DFT results

crystal & case & functional & remark & Ea (relative to the adsorbed state) [eV] & relative energy of the transition state (zero = separated reactants) [eV] & reverse barrier from the adsorbed products [eV] & effective energy barrier including the desorption step (largest climb from any state to any later state) [eV] \\
\hline
hydroxylated α-cristobalite SiO2(101) with 4.9 single silanols per nm² & reaction O-Sb(OEt)2* + H → O-Sb(OEt)* + EtOH (ligand's removal by a hydrogen atom; following O-H* + Sb(OEt)3 → O-Sb(OEt)2* + EtOH; the grafted Sb is bonded to one O of the surface), surface cell area 1.63 nm² & RPBE//r2SCAN+rVV10 & not checked against measurements; a lower path may exist & 0.32 & 0.39 & 2.04 & 0.39 \\